{"compound": "B for Si in plane 1 (site 1, with 2 Pt and 2 Si as neighbours) at a contact of amorphous Pt0.50Si0.50 on Si, sample 2", "method": "r²SCAN (VASP, relaxed, spin orbit: False)", "energy of segregation from the bulk [eV]": -0.0314, "change in electron barrier height (ΔΦ_B,n) [eV]": 0.0705, "extra volume due to the impurity atom [Å³]": -13.9}
{"compound": "C_Si in the film at the a-Ti0.50Si0.50/Si interface (sample 7, site 5, neighbors: 6 Ti, 2 Si)", "method": "PET-MAD (a learned potential, unrelaxed)", "energy of segregation from the bulk [eV]": 0.483}